Computed values

Calculations on Al3PAs2 (10-10) (P63mc) (3.4 Å thin film) with MACE-MPA-0 (machine-learned potential) yield a surface energy of 0.58 J/m2.
With DFT (PBEsol), we obtain for a neutral Sc vacancy (next to 5 Br and 1 Ni) in Sc7NiBr12 (R-3) (40-atom cell) a theoretical gap between filled and empty levels of 0.000 eV.
Calculations on a Br_S center (site 1 of 7) in ordered Hf0.5Zr0.5S1.75Se0.25 (P3m1) (1 out of 28) with rVV10 yield a substitution energy of 0.10 eV.
Calculations on TiTe3 (P21/m) with rVV10 yield a density of states within about 0.4 eV of the Fermi level of 0.417 states/eV per atom.
With rVV10, we obtain for an Y_Ta center in Hf2TaS4Se2 (P3m1) (1 out of 4) a density of states within about 0.4 eV of the Fermi level of 0.224 states/eV per atom.
Calculations on HgAsP (R3m) with DFT (PBEsol) yield a volume of 23.6 Å³/atom.
With PET-OMat-S (machine-learned potential), we obtain for Ge substituting for Si in Co2FeSi (Fm-3m) (1 in 8) a substitution energy of 0.81 eV.
Calculations on a neutral Mg vacancy (next to 3 Ag, 1 Mg and 12 Zn) in Mg3AgZn8 (P3m1) (36-atom cell) with DFT (PBEsol) yield a density of states within about 0.4 eV of the Fermi level of 0.252 states/eV per atom.
Calculations on Re substituting for Li in Li2O (Fm-3m) (1 in 32) with DFT (PBEsol) yield a lattice constant a of 4.666 Å and a change in volume per atom of 5.727 %.
With hybrid DFT (HSE06), we obtain for the (11-20) surface of Sc4PtAu2Zn (R-3m) (4.7 Å film) a theoretical band gap of 0.00 eV.
With DFT (r2SCAN), we obtain for a neutral v_Cr center (next to 4 Cr and 4 V) in intermetallic VCr2Mn (F-43m) (supercell size: 32 atoms) (remark: doubtful) a density of states within about 0.4 eV of the Fermi level of 0.439 states/eV per atom, a spin polarisation near the Fermi level of 15.47 %, a net spin moment of the cell of 3.457 μB and a largest spin moment on one atom of 3.120 μB.
Calculations on the (10-10) facet of Zr3FeAl3Si2 (zirconium iron aluminum silicide) (P-62m) (22.8 Å thin film) with r²SCAN+rVV10 yield a density of states within about 0.2 eV of the Fermi level of 0.499 states/eV per atom.
With hybrid DFT (HSE06), we obtain for intermetallic NbIr8 (110) (I4/mmm) (11.6 Å thin film) a work function of 5.23 eV.
Calculations on KRb4AuO2Te (P4/mmm) with DFT (r2SCAN) yield a mean electron mass of 0.90 m_e.
Calculations on intermetallic Pd4Cu (I4/mmm) with hybrid DFT (HSE06) yield a density of states within about 0.2 eV of the Fermi level of 1.029 states/eV per atom.
With r²SCAN+SOC, we obtain for a neutral V_Ru center (next to 8 Ti) in intermetallic Ti2Ru3Ga (P4/mmm) (supercell size: 24 atoms) (remark: doubtful) a density of states within about 0.4 eV of the Fermi level of 0.518 states/eV per atom.
With r²SCAN+SOC, we obtain for the (110) surface of Y4RuCu3 (P4/mmm) (7.2 Å film) a theoretical band gap of 0.00 eV.
With DFT (PBEsol), we obtain for a neutral V_Ca center in Ca3Ag3As2Sb (P31m) (relative to the pure elements, supercell of 27 atoms) a defect formation energy of 3.28 eV.
With r²SCAN+rVV10, we obtain for BeZnSi2P4 (Ama2) (remark: doubtful: it includes the strain energy of another functional's geometry) an energy of formation of -0.34 eV/atom.
Calculations on the (110) surface of Hf5Co4Zn (P4/mmm) (6.7 Å film) with hybrid DFT (HSE06) yield a density of states within about 0.2 eV of the Fermi level of 0.408 states/eV per atom, a spin polarisation near the Fermi level of 18.75 % and a largest spin moment on one atom of 1.700 μB.
Calculations on the (010) facet of RhNbO4 (rhodium niobium oxide) (P2/c) (5.7 Å thin film) with BEEF-vdW yield an electron affinity of 6.07 eV.
With PET-OMat-S (machine-learned potential), we obtain for a Pb_In center in intermetallic Ti3Ir4In (P4/mmm) (1 out of 4) a substitution energy of 1.39 eV.
With OFR2, we obtain for Hf3Nb4C2N5 (Cm) a density of states within about 0.4 eV of the Fermi level of 0.334 states/eV per atom.
With DFT (PBEsol), we obtain for intermetallic CoPt (10-10) (P-3m1) (9.2 Å thin film) (remark: doubtful: the cells may differ in a second way, such as a distortion that only some of them made, so their differences needn't come from the stated change) a surface energy of 2.02 J/m2.
With hybrid DFT (HSE06), we obtain for the (11-20) facet of SrTiSb2 (strontium titanium antimonide) (R-3m) (8.2 Å thin film) a theoretical smallest direct gap of 0.531 eV.
Calculations on intermetallic Fe4Pd4Ni (001) (I4/mmm) (3.6 Å thin film) with DFT (r2SCAN) yield a mean distance to the nearest neighbour of 2.464 Å, a distance between the film's outermost nuclei of 2.058 Å and a shortest distance between two atoms of 2.388 Å.
With DD-r²SCANH, we obtain for a Li_Si center (site 1 of 2) in silica (P212121) (1 out of 8) (remark: doubtful) a theoretical widest gap near the Fermi level of 4.181 eV. In the lab, undoped SiO2 (phase not stated) shows a band gap of 9.0 eV (indirect).
Calculations on the (110) surface of Ba2CdAsBi (Cmc21) (4.6 Å film) with hybrid DFT (HSE06) yield an ionization energy of 3.08 eV.
Calculations on a neutral Te_Si center in Cu2ZnSiSe2Te2 (Fmm2) (relative to the pure elements, supercell of 32 atoms) with DFT (PBEsol) yield a defect formation energy of 1.72 eV.
Calculations on a neutral O_i center in intermetallic Y7Rh3 (P63mc) (supercell size: 40 atoms) with DFT (r2SCAN) yield a density of states within about 0.4 eV of the Fermi level of 0.967 states/eV per atom.
With r²SCAN+D3(BJ), we obtain for ZrVSnSe6 (zirconium vanadium tin selenide) (Cm) an energy of formation of -0.88 eV/atom.
Calculations on the (10-11) surface of Mn2Te3 (P63/mcm) (4.0 Å film) with DFT (r2SCAN) yield a density of states within about 0.2 eV of the Fermi level of 0.437 states/eV per atom, a spin polarisation near the Fermi level of 37.16 % and a largest spin moment on one atom of 3.917 μB.